In₂O (Pn-3m) by HSE06+D3(BJ) -> calculated band gap 0.00 eV
HfNbPtSe₆ (P3m1) by DFT-PBE -> calculated band gap 0.00 eV
In2SeS (P-6m2) by hybrid DFT (HSE06) -> calculated band gap 1.12 eV
YSc₇N₈ (P2/m), -4.5% biaxial strain in (001), no Poisson relaxation by DFT-PBE -> calculated band gap 0.00 eV